Simulation summary

Task: estimate the r²SCAN result for a (001) slab of HfTiO<sub>4</sub> (space group #2).
Answer: valence band maximum below the vacuum level 8.07 eV